Simulation summary

WTiSi3C5 (P3m1), -2.4% uniaxial strain along [11-20], other dimensions held by SevenNet-l3i5 (machine-learned potential) (remark: without LO-TO splitting) → top zone-centre optical mode 834 cm-1
CuTa$_{5}$ (Cmmm) by EAM (force field) → bulk modulus B 158 GPa
LaGe (Pnma), on the lattice of ZrGe by WC → near-Fermi-level density of states (DOS, window half-width ≈ 0.2 eV) 0.760 states/eV per atom
L12 SnNi$_{3}$ (Pm$\bar{3}$m) by PBEsol → near-Fermi-level density of states (DOS, window half-width ≈ 0.2 eV) 0.693 states/eV per atom, average Fermi velocity 1.484 10⁵ m/s, mean ρ$_{0}$ × λ over crystal directions 28.73 10⁻¹⁶ Ω m²
Y2In2AlN5 (R-3m) by HSE06 → volumetric mass density 6.747 g/cm^3, mean nearest-neighbour distance 2.296 angstrom, a-axis lattice constant 3.299 angstrom, c 39.51 angstrom, In-site bond length averaged over the 6 nearest neighbours 2.328 angstrom
GeSiC2 (P-6m2), -0.5% uniaxial strain along [11-20] by r2SCAN+D3(BJ) → volume per atom 14.9 Å³ per atom
hexagonal LiIBr2 (P6_3/mmc) by PBEsol → formation energy from the elements -0.96 eV per atom
MgPb2ZnSe4 (P-42m) by HSE06 → calculated direct gap E$_{g}$,dir 1.767 eV, reciprocal of the direction-averaged inverse hole effective mass 0.469 m₀